Calculated properties

| formula | space group | method | result | lab value |
|---|---|---|---|---|
| AsCl6Br | P-1 | r²SCAN+rVV10 | crystallographic density D_x 2.60 g/cc; cohesive energy of the solid 2.05 eV per atom | - |
| Be3Ir4B | Cmmm | DFT (PBE) | crystallographic density D_x 15.59 g/cc; E_compound − E_competing phases 40 meV atom⁻¹; cohesive energy of the solid 6.29 eV per atom; Fermi-level density of states 0.52 per eV per atom | - |
| LiZnVO4 | I212121 | DFT (r2SCAN) | crystallographic density D_x 3.75 g/cc; E_compound − E_competing phases 17 meV atom⁻¹; cohesive energy of the solid 5.03 eV per atom | LiZnVO4 (spinel, Fd-3m): density 4.34 g/cm³ (high-pressure spinel form, X-ray density) |
| NaLi3Ag2S3 | Ama2 | DFT (PBE) | crystallographic density D_x 3.37 g/cc; cohesive energy of the solid 3.13 eV per atom | - |
| Li3Fe2As3O8 | Pm | r²SCAN+U | crystallographic density D_x 4.34 g/cc | - |
| HgSeS2 | P-421m | r²SCAN+rVV10 | crystallographic density D_x 4.86 g/cc; E_compound − E_competing phases 170 meV atom⁻¹; cohesive energy of the solid 2.33 eV per atom | - |
| ZrCrF6 | I4/mmm | r²SCAN+U | crystallographic density D_x 3.06 g/cc; E_compound − E_competing phases 37 meV atom⁻¹ | - |
| Ga2Ti6B | P-62m | DFT (r2SCAN) | crystallographic density D_x 5.30 g/cc; cohesive energy of the solid 4.93 eV per atom; Fermi-level density of states 0.89 per eV per atom | - |
| sodium borofluoride | I-4 | DFT (r2SCAN) | crystallographic density D_x 1.42 g/cc; cohesive energy of the solid 4.91 eV per atom | NaBF4 (phase not stated): density 2.47 g/cm³ (298 K, orthorhombic crystals) |
| V2Fe2O5F3 | Amm2 | r²SCAN+U | crystallographic density D_x 4.56 g/cc; E_compound − E_competing phases 56 meV atom⁻¹ | - |
| AgRuF6 | P42/mcm | r²SCAN+rVV10 | crystallographic density D_x 5.00 g/cc; E_compound − E_competing phases -70 meV atom⁻¹; cohesive energy of the solid 3.75 eV per atom | - |
| NiCaC2 | P4_1 | DFT (PBE) | crystallographic density D_x 4.01 g/cc; E_compound − E_competing phases -37 meV atom⁻¹; cohesive energy of the solid 5.78 eV per atom | - |
| thallium monofluoride | I4/m | r²SCAN+rVV10 | crystallographic density D_x 7.72 g/cc; E_compound − E_competing phases 69 meV atom⁻¹; cohesive energy of the solid 3.44 eV per atom | TlF (Pbcm): cohesive energy 582 kJ/mol (heats of formation); TlF (orthorhombic, Pbcm): density 8.36 g/cm³ |
| Ta4N5 | I4/m | DFT (r2SCAN) | crystallographic density D_x 13.12 g/cc; E_compound − E_competing phases 52 meV atom⁻¹; cohesive energy of the solid 7.47 eV per atom; Fermi-level density of states 0.16 per eV per atom | - |
| Hf5CuAl2 | I4/mcm | DFT (r2SCAN) | crystallographic density D_x 10.86 g/cc; E_compound − E_competing phases 96 meV atom⁻¹; cohesive energy of the solid 5.58 eV per atom; Fermi-level density of states 0.77 per eV per atom | - |
| ThIF3 | P-6m2 | DFT (r2SCAN) | crystallographic density D_x 6.38 g/cc; E_compound − E_competing phases 161 meV atom⁻¹; cohesive energy of the solid 5.49 eV per atom | - |